Calculated properties

Task: estimate the LDA on r²SCAN+rVV10 geometries result for an orthorhombic (Pca2_1) ZrO2(001) ferroelectric capacitor with W(110) electrodes at zero bias (8 cation planes thick, bcc W strained to fit the film, abrupt single-domain model, polarization counted from cubic fluorite, with 1 O removed for each outermost cation at its top interface) (remark: not checked against measurements; such voltages were far off in lab checks, mostly with the wrong sign).
Answer: built-in voltage (top electron barrier minus bottom, at zero displacement field) -0.70 V

Q: What does r²SCAN molecular dynamics give for one impact of a neutral 50 eV Ar atom on clean Si(100)-p(2×2) with buckled dimers (off-normal angle 55°, line of incidence missing the top Si by 0.80 Å and Si at 1.4 Å below the top by 1.31 Å, substrate at 0 K, z measured downward from the highest host atom, z < 0 above) (remark: one trajectory, not a mean)?
A: The kinetic energy of the slab (at 490.4 fs) is 4.42 eV.

Q: What does CCSD(T)//ωB97X-D3(BJ) give for the gas-phase protolysis BBr2F + HF → BBrF2 + HBr (remark: the same calculation in ωB97M-V missed its lab check on activation energies; its basis overbinds saddles with such heavy atoms, so the barrier is probably too low)?
A: The activation enthalpy at 298 K (from separated reactants, singlet path) is 53.7 kJ/mol.

Task: estimate the r2SCAN result for the nitrogen self-interstitial paired with aluminum incorporated on the gallium sublattice in GaN (charge 0, C1 symmetry, atom: the defect's N, with 1 N, 1 Al and 1 Ga as neighbours).
Answer: on-site force constant (stiffest axis, with all other atoms held) 49.1 eV/Å², on-site force constant (middle axis, with all other atoms held) 23.8 eV/Å² and on-site force constant (softest axis, with all other atoms held) 3.51 eV/Å²

Task: estimate the HSE06 result for technetium incorporated on the titanium sublattice in rutile TiO2 (charge -1, spin 1, about D2h symmetry, nucleus: O with 2 Ti at 1.87 to 1.94 Å and 1 Tc at 2.05 Å, 2.05 Å from the atom with the most spin, mean of 4 alike).
Answer: isotropic ¹⁷O hyperfine coupling a -0.42 MHz, axial ¹⁷O hyperfine coupling b (A∥ = a + 2b) -2.56 MHz, quadrupole coupling eQVzz/h of ¹⁷O -2.63 MHz, field-gradient asymmetry η 0.65, net spin on the atom (in its Voronoi cell) 0.038 electrons and net p spin on the atom (in its PAW sphere) 0.018 electrons

Q: What does HSE06+D3(BJ) + transition-state theory with a kT/h prefactor give for an unbroken Al-Sn bond near the interface between amorphous Al2O3 and SnO(001) (0.7 Å into the SnO from interface 1, total charge 0, reaction: Al-Sn + HF → Al-F + H-Sn) (remark: one path at one site in one model; may include a change elsewhere in the stack; more than one step, with one saddle converged; the end differs between HSE06 and r2SCAN; not checked against measurements)?
A: The log10 of the zero-point-corrected reverse rate per second (at 125 °C) is -10.5 and the log10 of the zero-point-corrected reverse rate per second (at 400 °C) is -0.7.

Q: What does HSE06 on r²SCAN geometries give for an O atom (bonded to 3 In and 1 Zn; 2.99 Å from the defect) at an O vacancy (charge +2; the missing O was bonded to 3 In; nearest metals In at 2.3 Å, In at 2.5 Å, In at 3.0 Å, In at 3.6 Å and In at 3.7 Å) in amorphous oxide of In and Zn in the atomic ratio 5:1 (remark: such values missed their lab check; a learned potential made the glass; includes a lasting rearrangement of the glass; the sign means little, as η is near 1)?
A: The quadrupole coupling C_Q of ¹⁷O is 3.02 MHz.

Q: What does HSE06 on r²SCAN geometries give for a Zn atom (bonded to 5 O; 2.60 Å from the defect) at an O vacancy holding two H (charge +2; as one H on metal and a hydroxyl; the missing O was bonded to 1 In and 2 Ga; nearest metals Ga at 1.9 Å, In at 2.1 Å, Ga at 2.5 Å, In at 3.1 Å and Ga at 3.5 Å) in amorphous In-Ga-Zn-O (In:Ga:Zn = 2:3:1) (remark: such values missed their lab check; a learned potential made the glass)?
A: The quadrupole coupling C_Q of ⁶⁷Zn is -14.6 MHz.

Task: estimate the r²SCAN+rVV10 result for the band of the rock of CH3 bonded to N (mixed with the antisymmetric N-C stretch of CH3 bonded to N; the 2nd highest in wavenumber of 3 such; one mode per cell) at the reacting site before the step O-Hf(C5H5)(NMe2)(OH)* + H2O → O-Hf(C5H5)(OH)2* + HNMe2 (earlier: HfCp(NMe2)3 binds at O-H and loses NMe2 as HNMe2, then H2O replaces the grafted group's NMe2 with OH, releasing HNMe2) on (101) surface of α-cristobalite SiO2 with 4.9 Q³ silanols/nm² (cell area 1.6 nm²) (remark: such values missed their lab check in r2SCAN+rVV10).
Answer: harmonic wavenumber 1156 cm-1 and harmonic wavenumber with D in place of H 927 cm-1

Q: What does r²SCAN-D4/SMD//B3LYP-D4 with no outer waters give for the aqueous conversion of [Pb(C3H2O4)2(H2O)]²⁻ (distorted seesaw, singlet, ligand bound by 3 carboxyl O) to [Pb(C3H2O4)2]²⁻ (seesaw, singlet, ligand bound by 4 carboxyl O) (balanced by liquid water; ligand, in any protonation state: malonate) (remark: not checked against measurements)?
A: The standard Gibbs energy change at 25 °C is -8.5 kJ/mol.

Q: What does r²SCAN ΔSCF on r²SCAN+rVV10 geometries give for a surface Ge atom (bonded to 3 Ge, and to C of the adsorbate; 0.5 Å below the adsorbate-free surface's top heavy atom) beside intact adsorbed RuCp2 on clean Ge(100)-p(2×2) with buckled dimers (adsorption density 0.78 nm⁻²) (remark: its lab check passed, but had no case like this; partly dissociated, with a bond stretched by over 18%; a 3p hole stands in for the 3d one)?
A: The core-level Ge 3d5/2 binding energy (from the vacuum level of the adsorbate-free surface, calibrated to one measured line) is 33.74 eV, the core-level Ge 3d5/2 binding-energy shift (relative to the substrate's own line) is -0.06 eV, the initial-state part of the Ge 3d5/2 shift (relative to the substrate's own line) is -0.18 eV and the final-state (screening) part of the Ge 3d5/2 shift (relative to the substrate's own line) is 0.12 eV.

Q: What does r²SCAN+rVV10//rev-vdW-DF2 give for the conversion of Si2H6* and I* to SiH3SiH2* and HI* on the Si-terminated (210) facet of TiSi (unit cell with b < c < a) (remark: the same calculation in rev-vdW-DF2 missed its lab check; an adsorbate has partly split; only an estimate, as no saddle converged)?
A: The activation barrier from the separately adsorbed reactants is 1.38 eV.